Simulation summary

Crystal & Symmetry & Case & Theory & Remark & Result \\
\hline
ordered BaCaZn$_{0.5}$Cd$_{0.5}$ & No. 6 & - & r2SCAN & - & density 3.594 g/cm^3; average nearest-neighbour interatomic distance 3.172 Å; mean Zn–neighbor distance (2 nearest neighbors) 2.816 Å; mean Cd–neighbor distance (2 nearest neighbors) 2.816 Å \\
Y$_{5}$SbBi$_{4}$ (100) surface & No. 71 & 4.4 Å film & r2SCAN & - & CBM depth below vacuum 3.60 eV \\
RbAg$_{3}$Te$_{2}$ (110) surface & No. 12 & 13.0 Å film & TM & doubtful: it includes the strain energy of another functional's geometry & surface energy γ 0.39 J/m² \\
Sc$_{5}$Si$_{3}$ & No. 193 & substitutional Ge impurity at the Sc site (8-fold site), 1 in 20 & PBEsol & - & substitution energy E$_{sub}$ 1.51 eV \\
ordered ScTa$_{0.75}$Nb$_{0.25}$O$_{4}$ & No. 5 & - & PBEsol & - & orientationally averaged effective hole mass (harmonic average) 2.339 m_e; median ħω of optical transitions 6.925 eV; ΔE$_{mix}$ vs. Pnc2 ScTaO$_{4}$ and Pnc2 ScNbO$_{4}$ 0.436 meV atom⁻¹ \\
BaSrMnO$_{4}$ & No. 107 & substitutional In impurity at the Mn site, 1 in 4 & r2SCAN & - & unit cell dimension a 3.950 Å; c lattice constant 12.90 Å; mean distance between the dopant and its 6 nearest neighbours 2.123 Å; relative change in volume per atom 4.804 % \\
Cu$_{2}$HgSiS$_{3}$Se (010) surface & No. 8 & 11.6 Å film & r2SCAN+D3(BJ) & - & calculated E$_{gap}$ 0.98 eV \\
CoPdNi$_{3}$ (010) surface & No. 8 & 6.4 Å film & r2SCAN & - & net spin moment 0.96 μB per atom \\